DFT results

| Compound | Space group | Case | Theory | Remark | Result |
|---|---|---|---|---|---|
| TiWTa4Al18 | Cmmm, no. 65 | neutral V_Ta defect (site 2 of 2), supercell size: 48 atoms | DFT (PBE) | - | N(E) within ~0.4 eV of EF 0.237 states/eV per atom |
| La2Pd3IrGe4 | P4mm, no. 99 | - | DFT (PBE) | - | N(E) within ~0.4 eV of EF 0.589 states/eV per atom |
| body-centered cubic elemental tantalum | - | - | DFT (r2SCAN) | - | N(E) within ~0.4 eV of EF 1.299 states/eV per atom |
| MoSi2 | Fmmm | Mn substituting for Mo, under +0.75% of biaxial strain in the (110) plane, 1 in 9 | DFT (LDA) | - | N(E) within ~0.4 eV of EF 0.203 states/eV per atom; spin polarization ratio near the Fermi energy 6.76 %; total spin moment ms of the cell 0.345 μ_B; largest local magnetic moment (spin contribution) 0.293 μ_B |
| Ti3Co3Ge2Si | P3, no. 143 | neutral V_Ge defect (next to 3 Co and 6 Ti), supercell size: 27 atoms | DFT (r2SCAN) | - | N(E) within ~0.4 eV of EF 0.612 states/eV per atom |
| WC-type niobium(III) nitride | - | neutral C_i defect, supercell size: 36 atoms | DFT (PBEsol) | - | N(E) within ~0.4 eV of EF 0.161 states/eV per atom |
| TaRu3 | Pm-3m, no. 221 | neutral O_i defect, supercell size: 32 atoms | DFT (PBE) | - | N(E) within ~0.4 eV of EF 0.940 states/eV per atom |
| Ti4AlC2Sb | P-6m2, no. 187 | - | DFT (PBEsol) | - | N(E) within ~0.4 eV of EF 0.503 states/eV per atom |
| InGa | Pm-3m | Al substituting for Ga, 1 in 16 | DFT (LDA) | doubtful | N(E) within ~0.4 eV of EF 0.475 states/eV per atom |
| Co3NiSi4 | R3, no. 146 | - | DFT (r2SCAN) | - | N(E) within ~0.4 eV of EF 0.328 states/eV per atom |
| rocksalt lanthanum monotelluride | - | - | DFT (PBEsol) | - | N(E) within ~0.4 eV of EF 0.634 states/eV per atom |
| WRe | Cmmm | Mn substituting for W, 25% Mn | DFT (PBEsol) | - | N(E) within ~0.4 eV of EF 0.835 states/eV per atom; spin polarization ratio near the Fermi energy 9.06 %; total spin moment ms of the cell 2.588 μ_B; largest local magnetic moment (spin contribution) 2.500 μ_B |